Calculated properties

According to HSE06, the (100) face of MgCdSSe (No. 31) (10.4 Å film) has an electron affinity of 3.53 eV.
According to LDA, the (010) surface of CdSnO3 (P21/m) (9.8 Å film) has an electron affinity of 5.31 eV.
According to HISS, the (11-20) surface of SrMgSe2 (R-3m) (10.3 Å film) has an electron affinity of 2.30 eV.
According to r2SCAN, the (11-20) surface of MgHfAs2 (R-3m) (11.4 Å film) has an electron affinity of 4.31 eV.
At the r2SCAN level, the (010) face of AuAlS₂ (No. 13) (3.5 Å film) shows an electron affinity of 3.38 eV.
At the HSE06 level, the (101̄1) face of hexagonal ZnTiO₃ (4.2 Å film) shows an electron affinity of 2.47 eV.
At the r2SCAN level, the (101̄1) face of InSnBr₃ (No. 148) (12.8 Å film) shows an electron affinity of 3.36 eV.
At the LDA level, a sheet of AlPS4 (C2/m) (1 layer) shows an electron affinity of 4.18 eV.
At the r2SCAN level, the (010) face of La₅P₄As (No. 71) (12.0 Å film) shows an electron affinity of 3.68 eV.
According to r2SCAN, the (100) surface of Mg2HfO4 (C2/m) (21.1 Å film) has an electron affinity of 2.05 eV.
According to HSE06, the (100) surface of CaFeO3 (Pnma) (5.3 Å film) has an electron affinity of 5.32 eV.
According to N12, the (100) face of In₂Al₃N₅ (No. 5) (3.6 Å film) has an electron affinity of 3.98 eV.
According to HISS, the (001) face of FePSe (No. 14) (10.6 Å film) has an electron affinity of 4.39 eV.
At the HSE12 level, the (010) surface of HgZn2S3 (Cmc21) (10.2 Å film) shows an electron affinity of 4.06 eV.
According to mBEEF, the (100) surface of CsSbF4 (C2) (7.5 Å film) has an electron affinity of 2.35 eV.
According to r2SCAN, the (112̄0) face of NaScS₂ (No. 166) (7.4 Å film) has an electron affinity of 2.99 eV.
At the r2SCAN+D3(BJ)-ATM level, the (010) surface of ScIn2GaN4 (Cm) (6.4 Å film) shows an electron affinity of 4.23 eV.
According to PBEsol, the (100) face of Cs₃ReO₄ (No. 121) (6.7 Å film) has an electron affinity of 1.53 eV.
According to HSE06, the (100) face of MnZn₂N₃ (No. 36) (14.1 Å film) (remark: not the ground state; doubtful: this k-mesh is coarse for a metal) has an electron affinity of 4.29 eV.
According to HSE06, the (100) face of UNCl (No. 129) (3.8 Å film) (remark: doubtful) has an electron affinity of 2.92 eV.
At the HSE06 level, the (112̄0) face of BaIrGeO₆ (No. 149) (5.1 Å film) (remark: not the ground state) shows an electron affinity of 4.87 eV.
At the LDA level, a 2D slab of PtS₂ (No. 166) (2 layers) shows an electron affinity of 4.91 eV.
According to HSE06, the (010) surface of Ag2HgGeSSe3 (Cm) (8.3 Å film) has an electron affinity of 4.25 eV.
According to LDA, the (010) face of honeycomb Li₂IrO₃ (12.6 Å film) has an electron affinity of 5.23 eV.
According to r2SCAN+D3(BJ), a neutral selenium-on-tellurium antisite in a sheet of Hf₃S₂SeTe₃ (36-atom cell) has an electron affinity of 4.68 eV.
Experiment gives Rb2Te (phase not stated) an electron affinity of 0.5 eV. According to PBEsol, the (010) surface of alpha-Rb2Te (Pnma) (8.2 Å film) has an electron affinity of 1.97 eV.
According to r2SCAN, the (100) face of PbO₂ (No. 87) (11.2 Å film) has an electron affinity of 7.25 eV.
At the r2SCAN level, the (010) face of Ba₂SrS₃ (No. 71) (9.3 Å film) shows an electron affinity of 1.81 eV.
According to r2SCAN+D3(BJ), a 2D slab of GaSF (No. 156) (2 layers) (remark: doubtful) has an electron affinity of 3.26 eV.
At the PBEsol level, the (100) surface of SrO2 (Immm) (14.7 Å film) shows an electron affinity of 1.62 eV.
At the mBEEF level, the (100) surface of Al2BP2As (I-4m2) (9.1 Å film) shows an electron affinity of 5.13 eV.
At the r2SCAN level, the (10-11) surface of LaYO3 (P6/mmm) (12.1 Å film) shows an electron affinity of 1.47 eV.